DFT results

[revPBE] HfTiN2 [P4/mmm], +1% biaxial strain in the (100) plane: density of states within about 0.2 eV of the Fermi energy = 0.405 states/eV per atom, Fermi-surface average of vF = 7.431 10⁵ m/s
[PBE+D3(BJ)] ordered AlAs0.5Sb0.5 [P-4m2]: average volume per atom = 26 Å^3/atom
[DFT (PBE)] Mg4PbP2As2 [P4/mmm] (remark: doubtful: it includes the strain energy of another functional's geometry): formation energy = -0.2 eV per atom
[DFT (PBEsol)] LaYSc2O6 [P4/mmm]: formation energy = -3.3 eV per atom
[PBE+D3(BJ)] InGaSeS [P3m1], at 3 GPa: effective mass of electrons = 0.12 m₀
[MACE-MPA-0 (machine-learned potential)] Ba2CoWS6 [Fm-3m], at 8 GPa: average volume per atom = 20 Å^3/atom
[DFT (PBEsol)] AuCuSn2 [P-3m1], -1.2% uniaxial strain along [0001]: density of states within about 0.2 eV of the Fermi energy = 0.317 states/eV per atom, Fermi-surface average of vF = 11.40 10⁵ m/s, strain energy Es = 1.448 meV per atom, axial stress under uniaxial loading (tensile positive) = -1.859 GPa
[DFT (PBEsol)] NaLiTaNbS6 [R3]: calculated direct gap Eg,dir = 0.805 eV